## iridium rhodium germanide (IrRhGe$_{4}$) [P4/mmm, tetragonal]
MS-B86bl results
near-Fermi-level density of states (DOS, window half-width ≈ 0.2 eV): 0.399 states/eV per atom

## Sn$_{2}$ZrS$_{4}$Te$_{2}$ [P$\bar{3}$m1, trigonal]
rev-vdW-DF2 results
near-Fermi-level density of states (DOS, window half-width ≈ 0.2 eV): 0.386 states/eV per atom

## FeSi-type cobalt monogermanide, -3.6% biaxial strain parallel to (001), zero out-of-plane strain
DFT-PBEsol results
strain energy: 49.12 meV/atom
mean in-plane stress (negative in compression): -19.96 GPa

## Li$_{2}$CsICl$_{2}$ [I$\bar{4}$2m, tetragonal]
DD-PBE0 results
calculated lowest direct bandgap: 7.155 eV

## tin rhenium sulfide (SnReS$_{4}$) [C2/m, monoclinic]
r²SCAN+rVV10 results
cell length a: 12.94 Å
b: 3.577 Å
lattice parameter c: 6.328 Å
density ρ: 5.616 g/cm3
mean nearest-neighbour distance: 2.446 Å
interaxial angle β in the conventional cell: 119.0 deg

## cobalt niobate (CoNb$_{2}$O$_{6}$) [C2/m, monoclinic]
DFT (LDA) results
net spin moment: 0.33 μB per atom

## BeAu2SiTeSe3 [P1], on the lattice of BeAg2SiTeSe3
hybrid DFT (HSE06) results
calculated band gap: 1.72 eV

## Ba2HgSbBi [Cmc21], +0.75% biaxial strain in the (001) plane
DFT (r2SCAN) results
remark: doubtful: the gap is so narrow that the bands may be crossed or inverted
calculated band gap: 0.09 eV